With r2SCAN+rVV10, we obtain for polar orthorhombic HfO$_{2}$ (space group 29) with cation-site Y at 12.5% and compensating O vacancies on 3.12% of the O sublattice (ε$_{biax}$ = +2%, (001) film, one Hf$_{28}$Y$_{4}$O$_{62}$ SQS, monodomain, axes: 1 long, 3 along P (P = 0 in fluorite)) (remark: not checked against measurements) an elastic constant C11 of 235 GPa, an elastic constant C22 of 340 GPa, an elastic constant C33 of 346 GPa, an elastic constant C23 of 104 GPa, an elastic constant C13 of 73 GPa and an elastic constant C12 of 68 GPa. Calculations on the reaction O-H* + SiF4 → O-SiF3* + HF (first ligand exchange) on (0001) surface of α-Al$_{2}$O$_{3}$, hydroxylated with 15.3 bridging OH per nm² (computational cell spanning 1.37 nm^2) with HSE06-D3(BJ)//r2SCAN+rVV10 (remark: not checked against measurements) yield a reaction energy (from the separated reactants to the separated products) of -0.17 eV, a reaction energy (from the separated reactants to the separated products, at the best site found) of -0.34 eV, a reaction energy (from the separated reactants to the adsorbed products, before desorption) of -0.87 eV and a desorption energy of the gaseous product of 0.71 eV.